Compound & Case & Theory & Remark & Vertical level above valence band of monoclinic ZrO2 (charge -1 to -2) [eV] & Relaxation energy after the vertical transition (charge -1 to -2) [eV] & Mass-weighted displacement ΔQ between the charge states (-1/-2) [amu^½ Å] \\
\hline
interstitial O near the monoclinic ZrO$_{2}$(001)/amorphous SiO$_{2}$ interface & 3.6 Å into the monoclinic ZrO2 from interface 1, bonded to 1 O + 3 Zr at charge +2, bonded to 3 Zr at charge -2 & HSE06 & one site in one model; a metastable level; includes a wider rearrangement of the stack; the defect moves or rebonds away from this site; its depth differs with its charge; this method missed its lab check; includes rebonding & 3.96 & 3.18 & 21.9 \\